Simulation summary

According to RPA@r2SCAN, CdRh2In in Fm-3m, no. 225 has an energy of formation of -0.38 eV/atom.